Calculations on the (012) facet of yttrium silver selenide YAgSe₂ (P2₁2₁2₁, No. 19) with r2SCAN yield an E_surf of 0.55 J/m^2.
Calculations on the (203̄) facet of calcium niobium oxide Ca₄Nb₂O₉ (P2₁/c, No. 14) with r2SCAN yield an E_surf of 1.15 J/m^2.
Calculations on the (110) facet of HfB₁₂ (hafnium dodecaboride) (Fm3̄m, No. 225) with r2SCAN (remark: perhaps lowered by a distortion) yield an E_surf of 2.54 J/m^2.
Calculations on the (103) facet of intermetallic Ta₅Mo (P4/mmm, No. 123) with r²SCAN+rVV10 yield an E_surf of 2.97 J/m^2.
With r²SCAN+rVV10, we obtain for the (0001) facet of copper manganese telluride Cu₄MnTe₄ (P3̄m1, No. 164) an E_surf of 0.17 J/m^2.
Calculations on the (202̄1) facet of Nb₂CP MAX phase with PBEsol yield an E_surf of 2.26 J/m^2.
With r2SCAN, we obtain for the (114) facet of intermetallic La₃AgSn₃ (Cmcm, No. 63) an E_surf of 0.74 J/m^2.
Calculations on the (20-21) surface of MnRu3 (P63/mmc) with r2SCAN yield an E_surf of 2.67 J/m^2.